First-principles data

binary-encounter-Bethe (BEB) theory on Hartree-Fock orbitals with an ωB97M-V threshold gives gaseous Mo(CO)4(OH2) (name: aquatetracarbonylmolybdenum) (remark: not checked against measurements; Hartree-Fock's electronic state may differ from DFT's) a 50 eV total electron ionisation (EI) cross-section of 16.6 Å², a 70 eV total electron ionisation (EI) cross-section of 18.2 Å², a 100 eV total electron ionisation (EI) cross-section of 18.4 Å², a 200 eV total electron ionisation (EI) cross-section of 15.5 Å², a 500 eV total electron ionisation (EI) cross-section of 9.56 Å² and a 1000 eV total electron ionisation (EI) cross-section of 5.92 Å².

r²SCAN+rVV10 gives H2Se on clean Mo(110) (undissociated, 0.89 molecules/nm²) (remark: at best metastable, as a reacted form is lower in r2SCAN+rVV10) a Bader net charge on the adsorbed molecule or its fragments of -0.15 e and a work function change upon adsorption of -0.59 eV.

scalar-relativistic CCSD(T) gives the isolated neutral Li–Be diatomic system (lowest state identified, atoms colliding head-on, vs. initial relative kinetic energy) (remark: not checked against measurements) a classical turning point at 1000 eV of 0.105 Å.

DFT (LDA) gives wurtzite Al0.75Sc0.25N with hafnium substituted on 6.25% of cation sites and a compensating cation-vacancy concentration of 2.08% of cation sites (single-domain, fully relaxed Al32Sc12Hf3N48 supercell, one special quasi-random structure) (remark: not checked against measurements) an elastic stiffness coefficient c11 (Voigt notation) of 302 GPa, an elastic stiffness coefficient c12 (Voigt notation) of 161 GPa, an elastic stiffness coefficient c13 (Voigt notation) of 135 GPa, an elastic stiffness coefficient c33 (Voigt notation) of 200 GPa and an elastic stiffness coefficient c44 (Voigt notation) of 106 GPa.

DFT-r2SCAN predicts that an O atom (bonded to 2 In and 1 Ga; 3.25 Å from the defect) at interstitial H (charge -1; as H on metal; nearest metals Zn at 1.7 Å, In at 1.8 Å, Ga at 2.8 Å, In at 3.2 Å and Zn at 3.2 Å) in amorphous indium gallium zinc oxide with an atomic ratio of In:Ga:Zn = 1:3:2 (remark: such values missed their lab check; a learned potential made the glass; the structure isn't a minimum in HSE06; usually not the lowest form at this charge) has a ¹⁷O quadrupolar coupling constant C_Q of 5.80 MHz and an electric-field-gradient (EFG) asymmetry η of 0.23.

ωB97M-V/SMD//B3LYP-D4 with no outer waters and a literature proton hydration energy gives the dissociation step [Ru(HO2)2(H2O)4]⁺ = [Ru(HO2)2(OH)(H2O)3] + H⁺ (aqueous) (ligand, in any protonation state: peroxide) (remark: this method missed its lab check; the method's mean absolute error on like measurements is 4.1 log units) an ionisation constant pKa at 25 °C of 6.5 and a standard Gibbs energy of reaction (ΔrG°) at 25 °C of 37.3 kJ/mol.

rev-vdW-DF2 predicts that the reaction Ru(C2H5)(CO)* → Ru(CO)* + C2H5* on Ru(10-11) (remark: this method missed its lab check) has an activation barrier relative to the adsorbed reactant of 0.22 eV.

RPBE//rev-vdW-DF2 gives the reaction Ta(HF)NF* → TaNF* + HF* on N-terminated ε-TaN(10-11) (remark: freeing the products takes more than this barrier; a reactant or product has no intact minimum) an activation barrier relative to the adsorbed reactant of 0.15 eV.

HISS predicts that an interstitial O2 molecule in amorphous InGaZnO4 of low density (4.75 g/cm³) (at a site beside a void where it rests at charge 0 as a triplet O2 molecule, with O bonded to no metal, and O bonded to no metal) (remark: a learned potential made the glass; not checked against measurements, and a related check on crystals missed; one site in one model) has an effective Hubbard correlation energy U of the defect of 0.97 eV.

ωB97M-V/SMD//B3LYP-D4 with no outer waters gives aqueous-phase [Cu(C2H6O7P2)(H2O)]− (distorted T-shaped, singlet, ligand bound by 2 phosphoryl O, protonated at alcohol O and phosphoryl O ×2; ligand, in any protonation state: 1-hydroxyethane-1,1-diphosphonate) a partial charge on Cu from IAO population analysis of 0.73 e, an intrinsic atomic orbital charge on the 1-hydroxyethane-1,1-diphosphonate ligand of -1.82 e, a q_IAO(H2O ligand) of 0.09 e and an IAO charge on the most positive H of 0.440 e.

DFT-r2SCAN gives Sn_Ru in a-Ru50Ta50 (avg. over sites) (remark: not checked against measurements; a learned potential made the glass; only 1 site gave a value; sites were chosen for an easy hop of the host's atom) a dopant–vacancy pair binding energy, adjacent Ru vacancy, positive if attractive of 0.36 eV and a hopping barrier to a neighbouring vacant Ru site of 0.80 eV.

DFT-HSE06 gives a Nb_{Si} center in diamond cubic elemental silicon (space group Fd-3m, cubic) (spin magnetic moments of 0 and 1 μB in charge states +1 and 0, respectively) (remark: such energies were too low in their lab check) a vertical transition energy for radiative electron capture, initial charge state +1 of 0.44 eV, a vertical photoionisation energy for electron release from charge state 0 of 1.10 eV and a Franck-Condon photoionization energy for hole release from charge +1 of 0.70 eV.